DFT results

According to r²SCAN, SrMgAlSn2 (I-4m2) has a cell parameter a of 4.535 Å and a lattice parameter c of 13.19 Å. At the r²SCAN level, As substituting for S (site 2 of 3) in Rb2Ag4S3 (C2/m) (1 in 12) shows a cell parameter a of 18.19 Å, a cell parameter along the b axis of 4.300 Å, a lattice parameter c of 12.00 Å, an avg. dopant–NN distance (3 neighbors) of 2.562 Å and a relative change in volume per atom of 1.262 %. At the r²SCAN level, BeHgGeSe4 (I-4, tetragonal) shows a cell parameter a of 5.720 Å and a lattice parameter c of 10.39 Å. According to PBEsol, a (11-20) film of Ba5Sr2 (about 10 Å thick ({110} on the underlying cubic axes)) has a cell parameter a of 10.51 Å, a cell parameter along the b axis of 11.82 Å, a mean NN distance of 4.104 Å and an out-of-plane distance between the outermost atoms of 6.813 Å. According to HSE06, Ca2MgPAs (Cmc21, orthorhombic) has a cell parameter a of 4.219 Å, a cell parameter along the b axis of 15.95 Å, a lattice parameter c of 7.305 Å, a density of 2.842 g/cm3, a mean NN distance of 2.709 Å and a minimum interatomic distance of 2.528 Å. According to HSE06, MgZn2Se2Te (Imm2) has a cell parameter a of 4.180 Å, a cell parameter along the b axis of 12.68 Å, a lattice parameter c of 5.930 Å, a density of 4.655 g/cm3, a mean NN distance of 2.519 Å and a minimum interatomic distance of 2.470 Å. According to PBEsol, Cd substituting for Si (site 1 of 3) in BaSi2 (Pnma) (1 in 16) has a cell parameter a of 8.727 Å, a cell parameter along the b axis of 6.709 Å, a lattice parameter c of 11.40 Å, an avg. dopant–NN distance (3 neighbors) of 2.873 Å and a relative change in volume per atom of 0.285 %. According to r²SCAN, a Sb-on-Te substitution (SbTe) (next to 3 Cd and 1 Mg) in Mg3Cd3S4Te2 (P3m1, trigonal) (1 of 8 replaced) has a cell parameter a of 4.228 Å, a lattice parameter c of 21.06 Å, an avg. dopant–NN distance (4 neighbors) of 2.743 Å and a relative change in volume per atom of -0.265 %. According to r²SCAN, In3AlNP3 (Cm, monoclinic) has a cell parameter a of 6.820 Å, a cell parameter along the b axis of 3.938 Å and a lattice parameter c of 26.00 Å. At the r²SCAN level, HfZrTi3N5 (I4mm, tetragonal) shows a cell parameter a of 3.104 Å and a lattice parameter c of 21.93 Å. At the r²SCAN level, Lu substituting for Pt in half-Heusler TiPtGe (F-43m) (12.5% Lu) shows a cell parameter a of 5.958 Å. According to r²SCAN, Mg2Cd4SSe5 (Pm, monoclinic) has a cell parameter a of 7.370 Å, a cell parameter along the b axis of 4.266 Å and a lattice parameter c of 10.44 Å. At the r²SCAN level, Sc5Ge3 (P63/mcm, hexagonal) shows a cell parameter a of 7.936 Å and a lattice parameter c of 5.902 Å. Measurements on it find a = 7.94, c = 5.88 Å (hexagonal). According to r²SCAN, Cl substituting for Br (site 3 of 5) in Li4CuBr5 (R3m) (1 in 15) has a cell parameter a of 4.076 Å, a lattice parameter c of 50.12 Å, an avg. dopant–NN distance (4 neighbors) of 2.365 Å and a relative change in volume per atom of -1.358 %. According to r²SCAN, a W-on-Ta substitution (WTa) in La2TaIr3Si4 (P-4m2, tetragonal) (1 of 4 replaced) has a cell parameter a of 4.180 Å, a lattice parameter c of 10.43 Å, an avg. dopant–NN distance (4 neighbors) of 2.506 Å and a relative change in volume per atom of -0.396 %. According to r²SCAN, Nb substituting for Zr (next to 3 Ir and 4 P) in Zr2IrP (P-1) (1 in 16) has a cell parameter a of 3.805 Å, a cell parameter along the b axis of 5.306 Å, a lattice parameter c of 7.580 Å, an avg. dopant–NN distance (7 neighbors) of 2.779 Å and a relative change in volume per atom of -0.839 %. According to PBEsol, a Zr-on-Ti substitution (ZrTi) in TiNiCuZn (F-43m, cubic) (1 of 8 replaced) has a cell parameter a of 5.880 Å, an avg. dopant–NN distance (8 neighbors) of 2.623 Å and a relative change in volume per atom of 1.577 %. At the PBEsol level, a (100) thin film of LaBi3 (~9 Å thick ({110} of the parent tetragonal lattice)) shows a cell parameter a of 4.688 Å, a cell parameter along the b axis of 11.03 Å, a mean NN distance of 3.247 Å and an out-of-plane distance between the outermost atoms of 7.545 Å. According to r²SCAN, a Sn-on-Ge substitution (SnGe) (3-fold site) in Ca3Pt2Rh2Ge4 (C2/m, monoclinic) (1 of 12 replaced) has a cell parameter a of 5.932 Å, a cell parameter along the b axis of 24.99 Å, a lattice parameter c of 4.176 Å, an avg. dopant–NN distance (3 neighbors) of 2.601 Å and a relative change in volume per atom of 1.395 %. At the r²SCAN level, Mg4Sc3Ag (P4/mmm, tetragonal) shows a cell parameter a of 3.507 Å and a lattice parameter c of 14.26 Å. At the r²SCAN level, HfZr3N2 (Cmmm, orthorhombic) shows a cell parameter a of 7.592 Å, a cell parameter along the b axis of 7.663 Å and a lattice parameter c of 6.579 Å. At the r²SCAN level, CaScAsO (Pmma, orthorhombic) shows a cell parameter a of 6.121 Å, a cell parameter along the b axis of 4.042 Å and a lattice parameter c of 6.671 Å. At the r²SCAN level, a Se-on-Br substitution (SeBr) in Zn2PBr (P-4m2, tetragonal) (1 of 8 replaced) shows a cell parameter a of 4.000 Å, a lattice parameter c of 5.734 Å, an avg. dopant–NN distance (4 neighbors) of 2.449 Å and a relative change in volume per atom of -1.258 %. According to r²SCAN, As substituting for Te (next to 2 Cd and 2 Mg) in MgCd3Te4 (Amm2) (1 in 16) has a cell parameter a of 4.596 Å, a cell parameter along the b axis of 9.220 Å, a lattice parameter c of 12.97 Å, an avg. dopant–NN distance (4 neighbors) of 2.575 Å and a relative change in volume per atom of -1.502 %.